With RPBE, we obtain for Zr diffusion along the Σ13 (320)[001] symmetric tilt grain boundary in fcc Cu (remark: the same calculation in r2SCAN missed its lab check) a segregation energy from the energetically most favorable site in bulk copper (negative if exothermic) of -1.04 eV.